Computed values

| Compound | Space group | System | Theory | Remark | Result | experiment |
|---|---|---|---|---|---|---|
| MgV3N | Pm-3m | - | PBEsol+SOC | - | density of states within about 0.2 eV of the Fermi energy 1.482 states/eV per atom | - |
| ScPtNiGa | P-6m2 | - | r2SCAN | - | density of states within about 0.2 eV of the Fermi energy 0.641 states/eV per atom | - |
| NiSiZn | Imma | - | r2SCAN | - | density of states within about 0.2 eV of the Fermi energy 0.456 states/eV per atom | - |
| PdTa₈ | I4/mmm | at p = 3 GPa | r2SCAN | - | density of states within about 0.2 eV of the Fermi energy 0.704 states/eV per atom | - |
| ZrTiPt2Cu2In2 | P-4m2 | - | LDA | - | density of states within about 0.2 eV of the Fermi energy 0.427 states/eV per atom | - |
| LaPd₂Zr | P4/mmm | - | LDA | - | density of states within about 0.2 eV of the Fermi energy 1.034 states/eV per atom | - |
| BNiRh₂Sc | P4/mmm | biaxially strained by +3% in the (110) plane, cell otherwise fixed | TPSS | - | density of states within about 0.2 eV of the Fermi energy 0.069 states/eV per atom | - |
| AgMoZr₂ | P4/mmm | - | SCAN | - | density of states within about 0.2 eV of the Fermi energy 0.783 states/eV per atom; average electron speed at the Fermi level 4.069 10⁵ m/s | - |
| Ga₂NiSe₄ | P-42m | - | SCAN+rVV10 | - | density of states within about 0.2 eV of the Fermi energy 0.183 states/eV per atom; DOS spin polarization near EF -86.15 %; largest single-site spin moment (m_max) 1.283 μ_B | - |
| Ni₅Sc | F-43m | +0.8% isotropic strain within the (111) plane | HSE06 | - | density of states within about 0.2 eV of the Fermi energy 0.735 states/eV per atom; total energy per atom referenced to zero strain 1.353 meV/atom; average of the two in-plane principal stresses (tension taken as positive) 2.285 GPa | - |
| ScSiZr₂ | I-4m2 | - | LDA | - | density of states within about 0.2 eV of the Fermi energy 0.917 states/eV per atom; average electron speed at the Fermi level 2.998 10⁵ m/s | - |
| Hf₂Se₄Te₂Ti | P3m1 | strained +2.25% in shear between [11-20] and [0001] | r2SCAN+D3(BJ) | - | density of states within about 0.2 eV of the Fermi energy 0.218 states/eV per atom; total energy per atom referenced to zero strain 0.460 meV/atom; τ 0.251 GPa | - |
| CuGaHf₄ | I422 | constrained to the Ta₄CuGa lattice | HSE06 | - | density of states within about 0.2 eV of the Fermi energy 0.812 states/eV per atom | - |
| GaIn₂La₃ | P-3m1 | - | optB88-vdW | - | density of states within about 0.2 eV of the Fermi energy 0.627 states/eV per atom | - |
| strontium digallide (SrGa₂) | P6/mmm | - | r2SCAN+SOC | - | density of states within about 0.2 eV of the Fermi energy 0.399 states/eV per atom; average electron speed at the Fermi level 5.658 10⁵ m/s | - |
| α-titanium | P6₃/mmc | - | HISS | - | density of states within about 0.2 eV of the Fermi energy 0.508 states/eV per atom; average electron speed at the Fermi level 4.546 10⁵ m/s | - |
| Mg₂Pb₃ | R-3m | - | HSE06 | doubtful | density of states within about 0.2 eV of the Fermi energy 0.386 states/eV per atom | - |
| CGe₉ | R3m | -0.8% uniaxial strain parallel to [0001] | GFN1-xTB (tight binding) | - | density of states within about 0.2 eV of the Fermi energy 0.137 states/eV per atom; total energy per atom referenced to zero strain 0.558 meV/atom; uniaxial stress (tension positive) -0.922 GPa | - |
| GaNi₂Pd | P4/mmm | - | PBEsol | - | density of states within about 0.2 eV of the Fermi energy 0.906 states/eV per atom; average electron speed at the Fermi level 2.549 10⁵ m/s; DOS spin polarization near EF -42.15 %; isotropic shear modulus μ (Hill approximation) 75.79 GPa; E_VRH 201.6 GPa; C11 255.9 GPa | - |
| Cu₂Ni | I4/mmm | -0.8% uniaxial strain parallel to [110] | optPBE-vdW | - | density of states within about 0.2 eV of the Fermi energy 0.679 states/eV per atom; average electron speed at the Fermi level 4.414 10⁵ m/s; total energy per atom referenced to zero strain 0.194 meV/atom; uniaxial stress (tension positive) -0.669 GPa | - |
| MgTi2Zn | P4mm | on the lattice of MgSc2Zn | vdW-DF2 | - | density of states within about 0.2 eV of the Fermi energy 1.226 states/eV per atom; average electron speed at the Fermi level 2.064 10⁵ m/s | - |
| Cu₃S₄Sb | P-43m | -2.4% uniaxial strain parallel to [111] | v2-sregTM | - | density of states within about 0.2 eV of the Fermi energy 0.250 states/eV per atom | - |
| ZrPt2Cu | I4/mmm | on the lattice of TiPt2Cu | HSE06 | - | density of states within about 0.2 eV of the Fermi energy 0.289 states/eV per atom; average electron speed at the Fermi level 7.162 10⁵ m/s | - |
| Ni₃WZn₂ | P4/mmm | - | mBEEF | - | density of states within about 0.2 eV of the Fermi energy 0.523 states/eV per atom | - |
| Hg₂SSeSn₂Te₂ | Pm | - | HSE06 | - | density of states within about 0.2 eV of the Fermi energy 0.266 states/eV per atom | - |
| Ag₂CdMg | Fm-3m | - | PBEsol | - | density of states within about 0.2 eV of the Fermi energy 0.260 states/eV per atom; average electron speed at the Fermi level 13.73 10⁵ m/s; free-carrier plasma energy averaged over all directions 8.638 eV; ρ0λ averaged over transport directions 9.227 10⁻¹⁶ Ω m² | - |
| AgPdSc₂ | Fm-3m | - | WC | - | density of states within about 0.2 eV of the Fermi energy 0.798 states/eV per atom; average electron speed at the Fermi level 4.758 10⁵ m/s | - |
| L21 Co₂GaMn | - | +1% isotropic strain within the (111) plane | vdW-DF-cx | - | density of states within about 0.2 eV of the Fermi energy 0.607 states/eV per atom; average electron speed at the Fermi level 1.841 10⁵ m/s; DOS spin polarization near EF 70.23 %; largest single-site spin moment (m_max) 2.723 μ_B | unstrained Co2GaMn (L21, Fm-3m): ordered moment 3 μB (for Mn) |
| Co₂CuNb | P4/mmm | constrained to the NbRh₂Cu lattice | LDA | - | density of states within about 0.2 eV of the Fermi energy 0.273 states/eV per atom; average electron speed at the Fermi level 3.416 10⁵ m/s; largest single-site spin moment (m_max) 0.000 μ_B | - |
| CuGeTa | P6₃/mmc | - | AM05 | - | density of states within about 0.2 eV of the Fermi energy 0.696 states/eV per atom | - |
| Cr₄TaTi | F-43m | - | LDA | - | density of states within about 0.2 eV of the Fermi energy 0.630 states/eV per atom | - |
| ZrPd6In | P4/mmm | - | optB88-vdW | - | density of states within about 0.2 eV of the Fermi energy 0.254 states/eV per atom | - |